{"formula": "PdO2F2", "sg": "P-1", "case": "biaxial ε_∥ = +1.6%, (100) plane", "xc": "r2SCAN+D3(BJ)", "electron effective mass [m_e]": 2.05}
{"formula": "Ni2InSn3", "sg": "P4_2/mcm", "xc": "AM05", "remark": "doubtful: it includes the strain energy of another functional's geometry", "formation energy [eV/atom]": -0.2}